EAM (force field) predicts that CoPtNi6 (P-6m2) has a lowest optical phonon at the zone centre (negative if imaginary) of 101.5 cm⁻¹.
r²SCANh gives CsTl2NbS4 (I-42m) a calculated smallest direct gap of 3.457 eV.